Computed values

Task: estimate the rev-vdW-DF2 result for Ru(C6H6) adsorbed on Al-terminated RuAl(100) precovered with 9.3 Al per nm² (1.07 nm² cell).
Answer: d_min(Ru–Al), adsorbate Ru to surface Al 2.56 Å, d_max(Ru-C) within the adsorbate 2.30 Å and d_max(C-C) within the adsorbate 1.43 Å